{"compound": "BeSnSb2", "space_group": "I-42d", "method": "derived from AMSET without the carriers' screening of phonons (r2SCAN's bands fitted to HSE06's, with spin-orbit coupling), and from the phonons' Boltzmann equation (r2SCAN+rVV10)", "peak figure of merit with electrons at 600 K for the lattice scaled from 300 K": 0.26}
{"compound": "Ag3NSeO3", "space_group": "R3c", "method": "Boltzmann equation in r2SCAN", "mean lattice thermal conductivity at 300 K by the Boltzmann equation in r2SCAN [W/(m K)]": 0.86, "lattice thermal conductivity in its worst direction at 300 K by the Boltzmann equation in r2SCAN [W/(m K)]": 0.83, "ratio of the best direction's lattice thermal conductivity to the worst's at 300 K by the Boltzmann equation in r2SCAN": 1.09, "mean width of the phonons, as a share of their frequency, at 300 K by the Boltzmann equation in r2SCAN [%]": 4.78, "share of the lattice thermal conductivity that is tunnelling between modes at 300 K by the Boltzmann equation in r2SCAN [%]": 28.50}
{"compound": "ZrNb2ON4", "space_group": "Cmc2_1", "system": "gap: HSE06, wavelength: 248, period: 100, width: 30, height: 150", "method": "r2SCAN with the gap of HSE06, with independent particles", "film's refractive index n at 248 nm": 2.80, "film's extinction coefficient k at 248 nm": 1.69}
{"compound": "RuInGa2", "space_group": "P42nm", "method": "r2SCAN+rVV10", "volume [Å³/atom]": 19.1}
{"compound": "Cu2Ta4O11", "space_group": "P2_1/m", "method": "r2SCAN+U", "energy of formation [eV/atom]": -2.69}
{"compound": "beta-trilithium nitride", "space_group": "P6_3/mmc", "method": "r²SCAN", "density [g/cm³]": 1.71, "energy above competing phases [meV/atom]": 15, "measured": "Li3N (P6/mmm): density 1.3 g/cm³"}
{"compound": "Hf2IrAl3", "space_group": "R-3m", "system": "(21-31) facet", "method": "r²SCAN", "work function [eV]": 3.89}
{"compound": "BaAgCuSiTe4", "space_group": "P31", "method": "r²SCAN", "energy above competing phases [meV/atom]": 18}